Simulation summary

## 51R-SiC in R3m, rhombohedral, electrons in the conduction band
HSE06 + spin-orbit coupling results
S (600 K, doping 1e+18 cm⁻³): -612 μV/K
S (600 K, doping 1e+19 cm⁻³): -415 μV/K
S (600 K, doping 1e+20 cm⁻³): -223 μV/K
S (600 K, doping 1e+21 cm⁻³): -71 μV/K